crystal & symmetry & method & remark & result \\
\hline
Hf2V2C3 & C2/m, #12 & r²SCAN & - & B0 215 GPa \\
aluminum tantalate & I4_1md, #109 & r²SCAN & - & Gibbs free energy change for converting adsorbed OH to adsorbed O 1.79 eV; Gibbs free energy of OH adsorption 1.56 eV \\
Ba3O & Cmme, #67 & r²SCAN & the magnetic order is undecided & total magnetic moment per atom 0.12 μ_B/atom \\
GdTiSbO6 & Pna2_1, #33 & r²SCAN & - & volumetric mass density 6.53 g/cm^3; energy relative to the most stable decomposition products -20 meV atom⁻¹; cohesive energy per atom 5.99 eV per atom \\